According to r2SCAN, rock-salt GaN (space group Fm$\bar{3}$m) has a cell parameter a of 4.225 Å, a density ρ of 7.375 g/cm³, a mean nearest-neighbour distance of 2.112 Å and a mean nearest-neighbour (NN) distance of nitrogen for a coordination number of 6 of 2.112 Å. Measurements on GaN (wurtzite, P63mc) find a density of 6.15 g/cm³.
According to PBEsol, the (001) MgV$_4$S$_8$ surface (space group F$\bar{4}$3m) (4.9-Å-thick slab) has a surface formation energy of 0.41 J m-2.
According to PET-OMat-S (machine-learned potential), RhPtGe (space group F$\bar{4}$3m) has a formation energy from the elements of -0.46 eV/atom.
According to r2SCAN+SOC, a Cd-for-Mg substitution in MgSc$_3$Ir$_2$ (space group P4/mmm) (1/4 substitution) has a mean density of states in a window of roughly ±0.4 eV centred on E$_F$ of 0.468 states/eV per atom.